Calculated properties

We ran RPBE on interfacial Ta in the Rh(111)/N-TiN(111) coincidence interface (N-terminated TiN) (solute coverage 1 atom per 1.00 nm², 16:13 coincidence cell, 13.9° rotation, TiN strained -0.4% and -0.4%) (remark: the same calculation in r2SCAN missed its lab check; an idealized interface, with no sites tried inside the TiN) and found that its change in Griffith work of interfacial separation per solute atom (Rice-Wang, negative if embrittling), solute on the rhodium fracture surface is 0.63 eV. We ran DFT-PBEsol on C substituting for Si at the metastable form of the coincidence interface of Si-terminated NiSi2(111) with N-terminated TiN(111) (solute coverage 1 atom per 0.88 nm², 7:12 coincidence cell, 10.9° rotation, TiN strained -2.8% and -2.8%) (remark: the same calculation in r2SCAN missed its lab check; an idealized interface, with no sites tried inside the TiN; the clean interface may be only metastable; the conductor would break within itself first; the fracture surfaces are metastable) and found that its Rice-Wang embrittlement energy per solute atom, signed negative for embrittlers and positive for cohesion enhancers, solute ending up on the TiN fracture surface is -2.39 eV.